First-principles data

At the DD-RSH-CAM level, In on W's site in 2H-WSe2 [P63/mmc] shows a minimum In–Se interatomic distance in charge state 0 of 2.66 Å, an In dopant offset from the lattice site at q = 0 of 0.10 Å, a minimum In–Se interatomic distance in charge state -1 of 2.65 Å, an In dopant offset from the lattice site at q = -1 of 0.07 Å, a minimum In–Se interatomic distance in charge state -2 of 2.63 Å and an In dopant offset from the lattice site at q = -2 of 0.10 Å.

At the r2SCAN+rVV10 level, In on Ge's site in alpha-GeSe [Pnma] shows a minimum In–Se interatomic distance in charge state 0 of 2.73 Å, an In dopant offset from the lattice site at q = 0 of 0.32 Å, a minimum In–Se interatomic distance in charge state -1 of 2.83 Å and an In dopant offset from the lattice site at q = -1 of 0.40 Å.

At the r2SCAN+rVV10 level, the point defect In_{Sb} in orthorhombic antimony(III) selenide (4c site, 5-fold coordinated by selenium, average site–Se distance 2.84 Å) shows a minimum In–Se interatomic distance in charge state 0 of 2.60 Å and an In dopant offset from the lattice site at q = 0 of 0.42 Å.